Computed values

Q: What does DFT (PBEsol) give for the band of the N-H stretch of weakly hydrogen-bonded NH bonded to two Si (one mode per cell) at the reacting site after the step N-H* + SiH3(NiPr2) → N-SiH3* + HNiPr2 on (0001) face of beta-Si₃N₄ carrying 6.0 NH₂ sites and 6.0 NH sites per nm² (supercell cross-section 1.5 nm²) (remark: such values missed their lab check in r2SCAN+rVV10; the product may have lower forms)?
A: The harmonic wavenumber is 3271 cm-1.